DFT results

## ordered AgGaSe0.5S1.5 (C2)
r2SCAN results
mean atomic volume: 22.3 Å3/atom